When Cd6 La2 Sn3 [P-62m] is calculated with DFT-r2SCAN, the volumetric mass density is 7.60 g/cm³, the energy above the convex hull of competing phases is 21 meV/atom, the cohesion energy is 2.59 eV atom⁻¹ and the N(EF) is 0.14 per eV per atom.
When Ag1 Ge1 In1 Se4 [I-4] is calculated with G0W0@r2SCAN, the electron Fermi-surface complexity factor from one-shot GW is 0.9, the minimum eigenvalue of the G0W0 electron effective mass tensor is 0.15 mₑ, the largest principal electron effective mass (G₀W₀) is 0.18 mₑ, the assured Fermi surface complexity factor for electrons from G0W0 is 0.9 and the assured electron DOS mass mde from one-shot GW is 0.16 mₑ.
In the lab, Mg1 O3 Sn1 (phase not stated) shows a thermal conductivity of 0.0808 W/(cm K), or 8.08 W/(m K) (321.7 K, bulk density 5.18 g/cm3, water absorption 0.26%). We ran DFT-r2SCAN on Mg1 O3 Sn1 [R3c] (temperature: 300, grain: 20) and found that its r2SCAN Boltzmann-transport lattice thermal conductivity κl along the best-conducting direction at 300 K is 20.51 W/(m K), its r2SCAN-BTE orientationally averaged lattice thermal conductivity at 300 K in the isotopically pure limit is 18.37 W/(m K), its four-phonon contribution to the total scattering rate of heat-carrying phonons at 300 K (BTE, r2SCAN) is 2.7 %, its phonon mean free path at which the normalized cumulative κL reaches 0.5 (BTE with r2SCAN, T = 300 K) is 91.0 nm, its lattice contribution to the thermal conductivity along a at 300 K (Boltzmann transport, r2SCAN functional) is 16.57 W/(m K) and its κph(300 K) parallel to b from the Peierls–Boltzmann equation at the r²SCAN level is 16.57 W/(m K).
We ran DFT-r2SCAN on Cu2 Ni1 O2 [C2/c] and found that its total magnetic moment per atom is 0.00 μ_B/atom.
We ran AMSET without the carriers' screening of phonons (r2SCAN's bands fitted to HSE06's, with spin-orbit coupling) on Ca3Bi2Te6 [R-3m] and found that its POP share of the total electron scattering rate at 600 K (pure crystal) is 98 %, its ratio of the maximum n-type power factor along the best axis to the worst-axis power factor at the same carrier concentration (AMSET, 600 K) is 97.8, its n-type PF_max at 600 K (AMSET, best axis) is 4.3 μW/(cm K²), its n-type electrical conductivity from AMSET at a carrier density of 10¹⁹ cm⁻³ and T = 600 K is 40 S/cm and its μn from AMSET at 600 K and 10¹⁹ electrons/cm³ is 25 cm²/Vs.
When Zn2SiO4-III (100) [Pnma] is calculated with r2SCAN+rVV10, the surface energy σ is 1.11 J/m².
When Mg2 P1 Pd6 [Immm] is calculated with DFT-r2SCAN, the volumetric mass density is 8.30 g/cm³, the energy above the convex hull of competing phases is 23 meV/atom, the cohesion energy is 4.10 eV atom⁻¹ and the N(EF) is 0.44 per eV per atom.
We ran Meep, on r2SCAN+rVV10 with the gap of HSE06 on Al3 Ga1 Sb4 [P-43m] and found that its wire-grid extinction ratio (ER) at λ = 193 nm is 14.2 dB and its optical transmission through the wire-grid polarizer (WGP) at 193 nm is 33 %.
When Cd1 Te5 Zn4 [I-4] (temperature: 300) is calculated with Boltzmann equation in r2SCAN+rVV10, the r2SCAN BTE lattice thermal conductivity at 300 K, averaged over x, y and z is 8.12 W/(m K), the minimum principal component of κph(300 K) from the BTE at the r²SCAN level is 7.72 W/(m K), the max/min LTC anisotropy at 300 K (DFT-r2SCAN + BTE) is 1.08 and the mean relative phonon linewidth at 300 K (dispersion-corrected r2SCAN) is 1.1 %.
Measurements on GaAs (F-43m) find a hole mass of 0.48 m_e (density-of-states). When zinc blende GaAs [F-43m] is calculated with r2SCAN+rVV10, the vertical energy gap from the conduction band edge to the next band up is 3.00 eV, the smallest separation ΔE_min to the next band for near-edge hole states is 0.00 eV, the minimum eigenvalue of the hole effective-mass tensor is 0.35 mₑ, the largest principal effective mass of holes is 0.35 mₑ, the magnitude of the exchange splitting of the valence band edge is 0.00 eV and the splitting between the top two valence bands at the VBM is 0.00 eV.
We ran DFT-r2SCAN on Sb4 Sc5 Se1 [Immm] and found that its K0 is 73 GPa.
When F3 In1 [R-3c] is calculated with DFT-r2SCAN, the shear modulus μ is 22 GPa and the Young's modulus (Y) is 49 GPa.
When wurtzite-derived Mg2SbN3 [Cmc21] is calculated with DFT-HSE06, the HSE06 BTE lattice thermal conductivity κL in the best-conducting direction at 300 K is 48.24 W/(m K) and the fraction of bulk lattice thermal conductivity retained at a grain size of 50 nm at 300 K (HSE06) is 27.5 %.
Experimentally, Nb2O5 (phase not stated) has a density of 4.6 g/cm³ (given as specific gravity) and a cohesive energy of 6.79 eV per atom. When Nb2O5 [C2] is calculated with DFT-r2SCAN, the volumetric mass density is 5.55 g/cm³, the energy above the convex hull of competing phases is 354 meV/atom and the cohesion energy is 6.40 eV atom⁻¹.
When Ag2 Ca1 S2 [P-3m1] is calculated with DFT-HSE06, the calculated Eg^dir is 1.89 eV.
We ran Meep, on r2SCAN+rVV10 with the gap of HSE06 on K2 Li2 Te5 [Cmcm] and found that its wire-grid extinction ratio (ER) at λ = 248 nm is 22.7 dB and its optical transmission through the wire-grid polarizer (WGP) at 248 nm is 51 %.
When Ge2 Mo1 Ti2 [P4/mbm] is calculated with DFT-PBEsol, the shear modulus μ is 96 GPa and the Young's modulus (Y) is 243 GPa.
When Mg2 Se4 Sn1 [Pnma] is calculated with r2SCAN+rVV10, the volumetric mass density is 4.59 g/cm³, the energy above the convex hull of competing phases is 11 meV/atom and the cohesion energy is 3.58 eV atom⁻¹.
We ran DFT-HSE06 on Sr4(CN2)N2 [Pnma] and found that its calculated Eg^dir is 2.31 eV, its volumetric mass density is 4.08 g/cm³ and its energy above the convex hull of competing phases is -2 meV/atom.
When In4 S8 Sn1 [R3m] is calculated with r2SCAN+rVV10 with the gap of HSE06, with independent particles, the largest principal refractive index in the long-wavelength limit is 2.56 and the single-oscillator energy E0 is 5.5 eV.
We ran DFT-HSE06 on In1 S3 Sb1 [P21/m] and found that its calculated Eg^dir is 1.90 eV.
We ran DFT-r2SCAN on MgMn2O4 [I41/amd] and found that its formation energy is -2.36 eV atom⁻¹.
We ran DFT-r2SCAN on TiTa3 [Fm-3m] and found that its volumetric mass density is 13.73 g/cm³, its energy above the convex hull of competing phases is 62 meV/atom, its cohesion energy is 7.08 eV atom⁻¹ and its N(EF) is 1.37 per eV per atom.
In the lab, Ca1 N6 (Fddd) shows a formation enthalpy of 14 kJ/mol (orthorhombic). When Ca1 N6 [Fddd] is calculated with DFT-r2SCAN, the formation energy is -0.20 eV atom⁻¹.
When Ca1 Fe3 O5 (131) [Cmcm] is calculated with DFT-r2SCAN, the surface energy σ is 0.94 J/m².
When CaRh6As4 [P-6m2] is calculated with DFT-r2SCAN, the shear modulus μ is 67 GPa and the Young's modulus (Y) is 179 GPa.
When BiSb2Te3 [P-3m1] is calculated with r2SCAN+D4, the K0 is 30 GPa.
We ran DFT-r2SCAN on Y3GaTe2 [C2/m] and found that its K0 is 58 GPa.
When P2 S1 Sc3 (103) [Immm] is calculated with DFT-r2SCAN, the surface energy σ is 0.78 J/m².
We ran DFT-r2SCAN on Cd1 N1 Sc3 [Pm-3m] and found that its volumetric mass density is 4.91 g/cm³, its energy above the convex hull of competing phases is -99 meV/atom, its cohesion energy is 4.71 eV atom⁻¹ and its N(EF) is 0.16 per eV per atom.
When cubic Ti3Sb is calculated with r2SCAN, from the Fermi surface, the average plasma frequency is 2.90 eV.
We ran r2SCAN+rVV10 on the (10-1) surface of X2-Sc2SiO5 [C2/c] and found that its IP is 7.61 eV.